Calculations on a Si atom (bonded to 2 H and N, and to N of the surface) of intact adsorbed trisilylamine on bare cubic TaN(100), distorted (coverage 0.65 per nm²) with RPBE ΔSCF on r²SCAN+rVV10 geometries (remark: not checked against measurements; the thin slab distorts; the surface is metastable, as it has a lower form; the slab is probably too thin, so it may be 0.4 eV off; at best metastable, as a reacted form is lower; a bond of the surface opens) yield a core-level Si 2p3/2 binding-energy shift (relative to Si bonded to 3 H and N in gaseous SiH3(NSi2H6), after adding the adsorbate-free surface's work function) of -2.41 eV.
With r²SCAN ΔSCF, we obtain for an O atom (bonded to 3 Hf at 2.11 to 2.25 Å and 1 Ta at 2.23 Å; 3.8 Å from the defect's centre; 2.2 Å into the monoclinic HfO2(001) from the electrode's outer plane) at an O vacancy (2.1 Å into the monoclinic HfO2(001) from the electrode's outer plane) in a stack of TaC(001)/m-HfO$_2$(001)/TaC(001) stack (remark: atoms' shifts narrowly missed their lab check; one small model of the interface; the stack has a lower, rebuilt form; atoms move off their sites; the oxide's binding energies are probably too high) a core-level O 1s binding energy (from the Fermi level, calibrated to one measured line) of 531.22 eV.
Calculations on a substitutional Sr impurity at the In site (Sr$_\text{In}$) in ordered In$_{0.125}$Al$_{0.875}$N [Cm] (ordered compound, μ$_i$ set to the pure elements) with r²SCAN with HSE06 band edges (remark: not checked against measurements) yield a formation energy with Fermi level in mid gap of 2.02 eV and a most stable charge with Fermi level in mid gap of -1 e.
With BEEF-vdW on rev-vdW-DF2 geometries, we obtain for an ordered monolayer of the thiol C12H26S (R-SH → RS* + H*, R = dodecyl, H* on a surface anion) on adsorbate-free α-Al$_2$O$_3$(1$\bar{1}$02) (areal density 4.11 nm⁻², 1-molecule supercell) (remark: this kind of calculation missed its lab check; such changes were mostly too negative) a change in work function on coating (the step in the vacuum level, with no band bending) of 0.33 eV.
Calculations on Pt on In's site in zinc-blende InP [F-43m] (net spin 3 μB at charge 0 and 2 μB at charge -1) with DD-r²SCAN + one-dimensional multiphonon theory with HSE06 coupling (remark: the spin is unsure; from an extrapolated curve; such values missed their lab check badly, and real capture can be far faster) yield a direct multiphonon capture cross-section at 300 K (electron capture at charge 0) of 3.6e-20 cm².
Calculations on c-BN:Ge (F-43m) with Ge_N on 1.56% of N sites, 1.3×10²¹ cm⁻³ (neutral dopant in a 3m configuration, repeated periodically, cell clamped at the dopant-free r2SCAN lattice, SO coupling ignored) with TASK on r²SCAN geometries (remark: not checked against measurements; another form is close in energy, and other methods may prefer it) yield a shift of the valence band edge on doping (aligned at the host's cores) of -0.174 eV, a spectral weight kept by the valence band edge of 84 %, a share of the valence band edge on Ge of 1.4 %, a spin splitting of the valence band edge (minority minus majority) of 0.024 eV, a shift of the conduction band edge on doping (aligned at the host's cores) of 0.009 eV and a spectral weight kept by the conduction band edge of 98 %.
With binary-encounter-Bethe (BEB) theory on G0W0 levels//ωB97X-D3(BJ), we obtain for gaseous GaHI2 (name: hydridodiiodogallium) (remark: not checked against measurements) an electron-impact ionization rate coefficient (Maxwellian electrons, kT = 2 eV) of 7.2e-16 m³/s, an electron-impact ionization rate coefficient (Maxwellian electrons, kT = 3 eV) of 5.3e-15 m³/s, an electron-impact ionization rate coefficient (Maxwellian electrons, kT = 5 eV) of 3e-14 m³/s and an electron-impact ionization rate coefficient (Maxwellian electrons, kT = 10 eV) of 1.3e-13 m³/s.
Calculations on the etch step (*Si)(*SiH)2SiBr + Br(g) → (*SiH)2SiBr2 + *Si• (Br• breaking the Si-Si back bond) on Si(110), with one H on each top Si atom (1.25 nm² cell) with r²SCAN+rVV10 (remark: the etchant has already bound at the start; the saddle may be that of another motion) yield a Si-Br distance at the transition state (a bond that the reaction forms) of 2.63 Å, a Si-Si distance at the transition state (a bond that the reaction breaks) of 2.55 Å and a lower bound on the transition state's imaginary frequency of 86 cm-1.
Calculations on aqueous germanium–hydrogen bond oxidation in the Ge(SiH$_3$)$_3$–H cluster model of SiGe with H$_2$SO$_5$ as the oxidant (microsolvated by 3 additional waters, 1 M etchant with its components preassociated, oxidation in a single step) with ωB97M-V/SMD//B3LYP-D4 (remark: this method missed its lab check) yield a Gibbs energy of the reactant complex relative to the separated reactants (25 °C) of 35.7 kJ/mol and a Gibbs energy of the product complex relative to the separated reactants (25 °C) of -360.9 kJ/mol.
Calculations on Al on Zr's site next to Al on Zr's site in HfZrO4 [Pc] (polar orthorhombic phase, Hf and Zr in alternate (001) planes, charge -1, spin 1/2, about C1 symmetry, nucleus: O with 1 Al at 1.87 Å and 1 Hf at 2.21 Å, with the most spin) with hybrid DFT (HSE06) (remark: this charge is never the stable one) yield an isotropic ¹⁷O hyperfine coupling a of -48.8 MHz, an axial ¹⁷O hyperfine coupling b (A∥ = a + 2b) of -116 MHz, a quadrupole coupling eQVzz/h of ¹⁷O of -12.4 MHz, a field-gradient asymmetry η of 0.50, a net spin on the atom (in its Voronoi cell) of 0.749 electrons and a net s spin on the atom (in its PAW sphere) of 0.012 electrons.
Calculations on a Ga atom (neighbours O at 1.87, 1.87, 1.89, 2.01 and 2.16 Å; nearest metal Zn at 2.83 Å; 2.48 Å from the defect) at an O vacancy (charge +2; the missing O was bonded to 2 Ga and 1 Zn; nearest metals Ga at 2.5 Å, Zn at 2.7 Å, Ga at 2.7 Å, Ga at 2.9 Å and Ga at 3.1 Å) in amorphous In-Ga-Zn oxide (In:Ga:Zn = 1:2:1) with HSE06 on r²SCAN geometries (remark: such values missed their lab check; a learned potential made the glass) yield a quadrupole coupling C_Q of ⁷¹Ga of 33.1 MHz and a field-gradient asymmetry η of 0.70.
Calculations on an N atom (in C4H12HfN2; bonded to 2 C and Hf) of the adsorbed product of the step O-H* + O-Hf(NMe2)3* → (O)2Hf(NMe2)2* + HNMe2 (earlier: Hf(NMe2)4 binds at O-H and loses NMe2 as HNMe2) on amorphous InGaZnO$_4$ with 6.9 OH groups/nm² (0.86 nm⁻² coverage) with r²SCAN+rVV10 (remark: one small patch, and a learned potential made the glass; the surface is metastable, as it has a lower form; the product may have lower forms) yield a bond length N-C of 1.45 Å, a bond length N-Hf of 2.02 Å and a height above the adsorbate-free surface's top heavy atom of 1.3 Å.
Calculations on B* on Al-terminated NiAl(100) (B areal density 1.5 nm⁻², minimum-energy site) with rev-vdW-DF2 (remark: this method missed its lab check on pure metals; the clean slab may be magnetic) yield an adsorption energy (B taken from gaseous BH3 minus 3/2 H2, negative if exothermic) of -1.10 eV.
Calculations on the Ga primary knock-on atom (PKA) in GaN [P6$_3$mc] (wurtzite phase, primary knock-on atom with 4 N nearest neighbors, 192-atom simulation cell, T = 0 K, initial velocity toward one of them ~3° off the bond, 3° from the vector to a nearest neighbor and 108° from the c-axis, aimed 0.1 Å wide of the N atom 1.9 Å ahead) with r²SCAN molecular dynamics yield a greatest kinetic energy of any other atom (after a recoil of 29.7 eV) of 12.2 eV.
Calculations on an O atom (neighbours Zn at 1.85 Å (which has 3 O), Zn at 1.94 Å (4 O), Zn at 1.99 Å (5 O), Zn at 2.48 Å (5 O)) in amorphous Ga-Zn oxide (Ga:Zn = 1:2) (defect-free, quenched sample 4, 1 eV broadening, energy scale calibrated to ZnO's measured peak) with LAK with a full core hole on r²SCAN geometries (remark: not checked against measurements; a learned potential made the glass) yield a peak cross-section of the O K-edge absorption (1st of 4 peaks) of 0.89 Mb, a peak cross-section of the O K-edge absorption (2nd of 4 peaks) of 1.00 Mb, a peak cross-section of the O K-edge absorption (3rd of 4 peaks) of 0.44 Mb and a peak cross-section of the O K-edge absorption (4th of 4 peaks) of 0.65 Mb.
With r²SCAN on HSE06 geometries, we obtain for substitutional Si adjacent to substitutional Mg (Si$_\text{C}$–Mg$_\text{C}$) in C [Fd$\bar{3}$m] (charge +1, spin 1/2, about Cs symmetry, nucleus: C with 3 C at 1.47 to 1.66 Å and 1 Mg at 1.82 Å, 2.97 Å from the atom with the most spin, mean of 2 alike) (remark: probably depends on the cell's size; in a test radical the isotropic part was over 25% off the all-electron value) an isotropic ¹³C hyperfine coupling a of 6.64 MHz and an axial ¹³C hyperfine coupling b (A∥ = a + 2b) of 4.81 MHz.